{"formula": "BiCsN", "sg": "C2/m", "xc": "r²SCAN", "a-axis length [Å]": 9.455, "lattice parameter b [Å]": 5.446, "lattice parameter c [Å]": 9.239, "ρ [g/cm^3]": 5.192, "mean nearest-neighbour distance [Å]": 2.527, "mean separation ⟨d⟩ between bismuth and its 3 closest neighbors [Å]": 3.168}
{"formula": "Y2Sc3In2N7", "sg": "R3m", "xc": "r2SCAN+D3(BJ)", "cell volume per atom [Å³ per atom]": 13}
{"formula": "TiZrMgO5", "sg": "Cmc2_1", "xc": "HSE06", "calculated lowest direct bandgap [eV]": 5.101}
{"formula": "YSc3O8", "sg": "Cm", "case": "+0.8% biaxial strain in the (010) plane", "xc": "HSE06", "calculated lowest direct bandgap [eV]": 5.500}